We ran DD-r²SCAN on a Mn substitutional on Si (MnSi) in β-silicon carbide (net spin 2 μB at charge +1 and 3 μB at charge 0) (remark: from an extrapolated curve; such barriers missed their lab check, and real ones can be far lower) and found that its classical electron-capture energy barrier from the crossing of the configuration-coordinate curves, initial charge +1 is 0.67 eV.